Computed values

HSE06 on r2SCAN geometries gives an O vacancy holding one H (charge 0; as H on metal; the missing O was bonded to 3 In and 1 Zn; nearest metals Zn at 1.8 Å, In at 2.2 Å, In at 2.4 Å, In at 2.6 Å and Zn at 3.0 Å) in InGaZnO4 in the amorphous phase (remark: not checked against measurements; a learned potential made the glass; it may ionize in a larger cell; this form is never the stable one in HSE06) a standard deviation of the full EPR spectrum due to In, Ga and H hyperfine splittings of 109.4 mT, a second-moment width √M2 of the full In, Ga and H ESR hyperfine envelope omitting the nucleus with the largest share of M2 of 22.0 mT and a spin PR (fraction of the ~170-atom supercell) of 0.029.